Computed values

formula & space group & case & theory & remark & result \\
\hline
the gas-phase oxidative addition RhCl(CO) + H2S → RhH(SH)Cl(CO) & - & - & PBE0-D3(BJ)//ωB97X-D3(BJ) & the same calculation in ωB97M-V missed its lab check on activation energies & activation enthalpy at 298 K (from separated reactants, triplet path) 21.2 kJ/mol \\
β-Si$_3$N$_4$(0001) covered with NH$_2$ (6.0 nm⁻²) and NH (6.0 nm⁻²) & - & band of the rock of NH2 bonded to Si (mixed with the antisymmetric Si-N stretch of NH bonded to two Si; 4 modes per cell) at the reacting site before the step N-H* + HfCl4 → N-HfCl3* + HCl, cell area 1.5 nm² & r²SCAN+rVV10 & such values missed their lab check in r2SCAN+rVV10; less sure, as it couples to atoms that were held & harmonic wavenumber (intensity-weighted mean) 889 cm-1; harmonic wavenumber with D in place of H 718 cm-1 \\
4H-SiC & P63mc & Sc on Si's site next to Si on C's site, 4H polytype, charge 0, spin 1/2, on the quasi-cubic site of C and the quasi-cubic site of Si, about C3v symmetry, nucleus: Si with 4 C at 1.90 Å, 3.22 Å from the atom with the most spin & r²SCAN on HSE06 geometries & the isotropic part lacks core polarization & isotropic ²⁹Si hyperfine coupling a -25.8 MHz; axial ²⁹Si hyperfine coupling b (A∥ = a + 2b) -0.31 MHz \\
F⁻-induced Mo–O bond scission in the MoO$_3$ model cluster MoO$_2$(OH)-OMoO$_2$OH in water & - & 1 M etchant, 2 more waters treated explicitly, bond from the metal to the incoming group forms first & r²SCAN-D4/SMD//B3LYP-D4 & this method missed its lab check; the change with temperature is unreliable; the metal has fewer neighbors than in many solids, so may react far more easily than its film; the metal may hold too few waters; ωB97M-V's barriers on metals are below measured ones; forms with a further bridge, which can be much lower, were left out & log10 of the Eyring rate per bond in s⁻¹ (80 °C, 1 mol/L of etchant) 8.2 \\
amorphous InGaZnO_x (In/Ga/Zn molar ratio 2/1/3) & - & O atom (bonded to 1 In and 2 Zn at 1.85 to 2.06 Å), defect-free, melt-quenched sample 6 & r2SCAN & such values missed their lab check; a learned potential made the glass & quadrupole coupling C_Q of ¹⁷O 5.10 MHz; field-gradient asymmetry η 0.52 \\
fluorinated monoclinic HfO$_2$($\bar{1}$11) at a coverage of 18.3 F nm⁻² & - & recoil ejection of HfF5 from the surface, collective outward surface-normal recoil of 11.4 eV on HfF$_5$ with its co-shared ligands, 3 Hf-O and 7 F-Hf substrate bonds, Hf 1.78 Å below the highest atom, 1.31 nm² cell, 0 K, one trajectory, ejecta = kicked atoms and ligands that came along, less those that separated & r²SCAN molecular dynamics & may be off, as the trajectory didn't conserve energy well & magnetic moment within the departing fragment's atomic spheres (at 20.04 fs) 0.00 μB; magnetic moment within the departing fragment's atomic spheres (at 44.04 fs) 0.00 μB; magnetic moment within the departing fragment's atomic spheres (at 74.04 fs) 0.00 μB; magnetic moment within the departing fragment's atomic spheres (at 109.49 fs) 0.00 μB; magnetic moment within the departing fragment's atomic spheres (at 157.51 fs) 0.00 μB; magnetic moment within the departing fragment's atomic spheres (at 214.01 fs) 0.00 μB \\
C$_2$H$_2$* → 2CH* step on Si-terminated Mo$_3$Si(110) + 17.7 Si/nm² & - & surface cell area 1.35 nm² & r²SCAN+rVV10//rev-vdW-DF2 & the same calculation in rev-vdW-DF2 missed its lab check on clean surfaces' barriers; the surface itself rearranges; an adsorbed state may be short-lived; the search may have missed a lower arrangement of the layer; the barrier may be too low, as DFT didn't follow the whole path & reverse activation barrier from the separately adsorbed products 1.84 eV \\
tantalum carbide Ta$_2$C & P$\bar{3}$m1, trigonal & Ca atom occupying a Ta lattice site & r2SCAN & - & Bader charge of Ca 1.18 e; magnetic moment of Ca 0 μB; relaxation volume 6.6 Å³; shortest Ca-C distance 2.37 Å; shortest Ca-Ta distance 2.99 Å \\
amorphous In2O3 & - & O atom (neighbours In at 2.00 Å (which has 5 O), In at 2.07 Å (5 O), In at 2.12 Å (5 O)), defect-free, quenched sample 5, 1 eV broadening, energy scale calibrated to ZnO's measured peak & r²SCAN with a full core hole & such values missed their lab check; a learned potential made the glass & onset of the O K-edge absorption (where the cross-section reaches 0.25 Mb) 531.26 eV; centroid of the O K-edge absorption (over 528 to 548 eV) 538.39 eV; peak energy of the O K-edge absorption (1st of 4 peaks) 533.0 eV; peak energy of the O K-edge absorption (2nd of 4 peaks) 537.2 eV; peak energy of the O K-edge absorption (3rd of 4 peaks) 540.1 eV; peak energy of the O K-edge absorption (4th of 4 peaks) 545.2 eV \\
amorphous Ir$_{45}$Ta$_{55}$ with one Ir atom replaced by Pd & - & average over sites & r2SCAN & a learned potential made the glass & Bader charge of Pd -0.77 e; Bader volume of Pd 16.6 Å³; magnetic moment of Pd 0 μB; distance from Pd to its nearest atom 2.65 Å \\
the aqueous cleavage of the Si-Si bond of SiH(SiH3)2-SiH3 (a cluster model of silicon) by water & - & no further explicit waters, etchant at 1 mol/L, direct path with no adduct & PBE0-D3(BJ)/SMD//B3LYP-D4 & this method missed its lab check & Gibbs energy barrier at 25 °C (largest rise from the reactants or any minimum reached first) 180.5 kJ/mol; log10 of the Eyring rate per bond in s⁻¹ (25 °C, in pure water) -18.8 \\
a-SiO$_2$ with OH coverage of 4.1 nm⁻² & - & F atom (in F2Si; bonded to Si; one of 2 alike) of the adsorbed product of the step O-H* + O-SiF3* → (O)2SiF2* + HF (earlier: SiF4 binds at O-H and loses F as HF), areal coverage of 0.69 per square nanometer & r²SCAN+rVV10 & one small patch, and a learned potential made the glass; the surface is metastable, as it has a lower form; the product may have lower forms & bond length F-Si 1.56 Å; height above the adsorbate-free surface's top heavy atom 1.8 Å \\
fluorine-modified silicon (100) (starting surface: clean, p(2×2) asymmetric dimers, amount added: 5.1 atoms/nm²) & - & recoil ejection of SiF from the surface, outward momentum normal to the surface imparted to the entire SiF moiety, attached via 3 Si–Si bonds with its Si lying 1.51 Å beneath the topmost atom, 1.18 nm² simulation cell, 0 K & RPBE on r²SCAN geometries & the same calculation in r2SCAN missed its lab check on differences between elements' cohesive energies & frozen-atom removal energy (to take neutral SiF far away with every atom frozen) 5.35 eV \\
clean, distorted cubic TaN(100) surface & - & B atom (bonded to 4 H and B; one of 2 alike) of intact adsorbed B2H6, areal coverage of 0.65 per square nanometer & PBEsol ΔSCF on r²SCAN+rVV10 geometries & not checked against measurements; the thin slab distorts; the surface is metastable, as it has a lower form; the slab is probably too thin, so it may be 0.4 eV off; at best metastable, as a reacted form is lower & core-level B 1s binding-energy shift (relative to B bonded to 4 H and B in gaseous B2H6, after adding the adsorbate-free surface's work function) -3.62 eV \\
hydroxylated rutile-phase SnO$_2$(110) bearing 4.7 terminal and 4.7 bridging OH groups per nm² & - & reaction O-H* + Si2Cl6 → O-Si(SiCl3)Cl2* + HCl (first ligand exchange; SiCl3 = trichlorosilyl), 1.29 nm² surface cell & HSE06-D3(BJ)//r²SCAN+rVV10 & r2SCAN+rVV10 missed its lab check on barriers; a barrierless path may exist; sensitive to the slab's thickness & activation barrier (from the adsorbed state) 0.34 eV; transition-state energy (relative to the separated reactants) -0.31 eV; reverse barrier (from the adsorbed products) 0.60 eV; overall barrier (largest rise from any state to a later one, desorption included) 0.34 eV \\
a single Mg adatom on bare ZrN(100) & - & - & transition-state theory on r²SCAN+rVV10 & this method missed its lab check on barriers; the program warned about an electronic state & rate per path of hopping in the easiest direction (25 °C) 29000 s⁻¹; rate per path of hopping in the easiest direction (100 °C) 1.4e+06 s⁻¹; rate per path of hopping in the easiest direction (250 °C) 1.3e+08 s⁻¹; rate per path of hopping in the easiest direction (400 °C) 1.5e+09 s⁻¹ \\